Simulation summary

HSE06 predicts that Sr3PbO4 [R3m] (carriers: holes) has a hole effective mass along the lightest direction (HSE06, no SOC) of 0.32 mₑ, a heaviest-direction effective mass of holes from the HSE06 hybrid functional neglecting spin-orbit interaction of 0.37 mₑ, an assured m*_DOS,h (HSE06, no SOC) of 0.34 mₑ, a valence band complexity factor N_v*K* from HSE06 without spin-orbit coupling of 0.90, an assured HSE06 complexity factor for holes without spin-orbit coupling of 0.90 and a smallest same-k energy spacing of the two uppermost valence bands near the band edge in HSE06 without spin-orbit interaction of 2.81 eV.
HSE06 gives cubic germanium telluride [Fm-3m, no. 225] (carriers: holes) a hole effective mass along the lightest direction (HSE06, no SOC) of 0.04 mₑ, a heaviest-direction effective mass of holes from the HSE06 hybrid functional neglecting spin-orbit interaction of 0.04 mₑ, an assured m*_DOS,h (HSE06, no SOC) of 0.16 mₑ, a valence band complexity factor N_v*K* from HSE06 without spin-orbit coupling of 8.8, an assured HSE06 complexity factor for holes without spin-orbit coupling of 8.7 and a smallest same-k energy spacing of the two uppermost valence bands near the band edge in HSE06 without spin-orbit interaction of 1.22 eV.